Na₂CrMoS₄ (P2/c); DFT (r2SCAN); density: 3.67 g/cm³; cohesive energy: 4.02 eV/atom